{"compound": "amorphous Bi50La50 oxide", "method": "r2SCAN+rVV10", "remark": "a learned potential made the glass; this method failed its lab check; its conductivities tend to be low", "κAF(300 K) [W/(m K)]": 0.544, "thermal diffusivity coefficient at room temperature [mm²/s]": 0.282}